Simulation summary

We ran r2SCAN+rVV10 on the etch step CHF3(g) → CF2 (near the surface, with no covalent bond to it) + F (on 1 C) + H (on 1 C) (CHF3 breaking its C-F bond) on clean diamond(100)-(2×1) surface with symmetric dimers (periodic slab with a lateral area of 1.01 nm²) (remark: other bonds change too; r2SCAN+rVV10's magnetism here may be an artefact; charges from the smooth valence density) and found that its net Bader charge on the F atom involved in the reaction at the transition state is -0.53 e.